First-principles data

Calculations on Sc$_2$La$_2$CSb$_2$ (I4/mmm, no. 139) with r2SCAN yield a C11 of 151 GPa, a C12 of 49.3 GPa, a C13 of 36.0 GPa, a C33 of 129 GPa, a C44 of 27.7 GPa and a C66 of 85.5 GPa.
With r²SCAN+U, we obtain for Y2CoCrO6 (P21/c) a C11 of 315 GPa, a C12 of 162 GPa, a C13 of 125 GPa, a C22 of 315 GPa, a C23 of 131 GPa and a C33 of 359 GPa.
With r2SCAN, we obtain for IrY$_2$GeSi (C2/m, no. 12) a C11 of 191 GPa, a C12 of 81.6 GPa, a C13 of 49.5 GPa, a C22 of 221 GPa, a C23 of 60.2 GPa and a C33 of 202 GPa.
With r2SCAN, we obtain for In$_2$ZnSr$_2$ (C2/m, no. 12) a C11 of 56.7 GPa, a C12 of 25.5 GPa, a C13 of 19.1 GPa, a C22 of 60.0 GPa, a C23 of 25.6 GPa and a C33 of 61.6 GPa.
Calculations on Cr$_3$Ca$_8$N$_8$ (C2/m, no. 12) with r2SCAN yield a C44 of 47.6 GPa, a C55 of 40.1 GPa, a C66 of 46.8 GPa, a C15 of 9.6 GPa, a C25 of -3.6 GPa and a C35 of 9.6 GPa.
With r²SCAN+rVV10, we obtain for Sb$_2$Se (C2/m, no. 12) a C44 of 53.9 GPa, a C55 of 38.9 GPa, a C66 of 18.2 GPa, a C15 of -46.9 GPa, a C25 of 15.9 GPa and a C35 of 7.1 GPa.
Calculations on Ag$_2$PdBa$_5$ (C2/c, no. 15) with r2SCAN yield a C44 of 11.3 GPa, a C55 of 7.5 GPa, a C66 of 3.9 GPa, a C15 of -0.5 GPa, a C25 of -0.9 GPa and a C35 of -0.5 GPa.
Calculations on CuCo3Sn2S8 (Imm2) with r2SCAN yield a C44 of 58.3 GPa, a C55 of 58.8 GPa and a C66 of 35.7 GPa.
Calculations on NiCaP₂O₇ (P1̄) with r²SCAN+U yield a C11 of 169 GPa, a C12 of 61.3 GPa, a C13 of 63.4 GPa, a C22 of 207 GPa, a C23 of 52.2 GPa and a C33 of 103 GPa.
With r2SCAN, we obtain for K2CdCr2O8·2H2O (P-1) a C44 of 17.3 GPa, a C55 of 11.2 GPa, a C66 of 23.3 GPa, a C14 of 8.7 GPa, a C15 of 0.4 GPa and a C16 of -4.8 GPa.
Calculations on Y$_5$SbTe$_5$ (C2/m, no. 12) with r²SCAN+rVV10 yield a C44 of 21.2 GPa, a C55 of 45.5 GPa, a C66 of 21.5 GPa, a C15 of -17.0 GPa, a C25 of 0.8 GPa and a C35 of 17.4 GPa.
Calculations on TaLaO$_4$ (I4$_1$/a, no. 88) with r2SCAN (remark: elastically unstable) yield a C16 of -47.3 GPa.
Calculations on MnCoO$_4$ (C2/c, no. 15) with r²SCAN+U yield a C11 of 183 GPa, a C12 of 81.7 GPa, a C13 of 77.6 GPa, a C22 of 181 GPa, a C23 of 75.2 GPa and a C33 of 187 GPa.
Calculations on SnPd$_6$Ba$_{12}$ (Im$\bar{3}$, no. 204) with r2SCAN yield a C11 of 37.2 GPa, a C12 of 9.0 GPa and a C44 of 8.7 GPa.
Calculations on ZnCd$_2$Hg$_2$Se$_5$ (I$\bar{4}$m2, no. 119) with r²SCAN+rVV10 yield a C11 of 79.2 GPa, a C12 of 32.5 GPa, a C13 of 50.1 GPa, a C33 of 70.1 GPa, a C44 of 21.8 GPa and a C66 of 8.8 GPa.
Calculations on YScO2S (P21/m) with r2SCAN yield a C11 of 108 GPa, a C12 of 40.1 GPa, a C13 of 67.8 GPa, a C22 of 198 GPa, a C23 of 72.6 GPa and a C33 of 223 GPa.